Calculated properties

| compound | case | functional | remark | result |
|---|---|---|---|---|
| amorphous SiO2 with 4.1 OH per nm² | inhibitor layer of (tert-butyl)(dimethylamino)dimethylsilane (bound by SiMe2(tBu)(NMe2) + H* → SiC6H15* + C2H7N), 1.45 nm² cell | rev-vdW-DF2//r2SCAN+rVV10 | r2SCAN+rVV10 missed its lab check on layers' densities and losses; one patch of a glass that a learned potential made; the slab has a lower form | θ_sat, until sites run out or further molecules gain over 0.6 eV less than the first 2.1 molecules per nm² |
| amorphous HfO2 film surface with an areal OH density of 6.7/nm² | inhibitor layer of methanethiol (bound by MeSH + OH* → CH3S* + H2O), 1.19 nm² supercell | r2SCAN+rVV10 | this method missed its lab check on layers' densities and losses; one patch of a glass that a learned potential made | θ_sat, until sites run out or further molecules gain over 0.5 eV less than the first 3.3 molecules per nm² |